optB88-vdW//rev-vdW-DF2 run on dissociation of adsorbed CO2 into adsorbed CO and O on Mo(110) (remark: the same calculation in rev-vdW-DF2 missed its lab check) finished: activation barrier from the adsorbed reactant = 0.24 eV, energy of the transition state relative to the gas-phase reactant = -1.30 eV
optB88-vdW//rev-vdW-DF2 run on the reaction SiH2CH3* → CH3* + SiH2* on Ru(0001) (remark: the same calculation in rev-vdW-DF2 missed its lab check; a bond is so stretched that an adsorbate may be little more than its pieces; the barrier may be far too high, as the path may not begin at the reactant's lowest pose) finished: activation barrier from the adsorbed reactant = 1.06 eV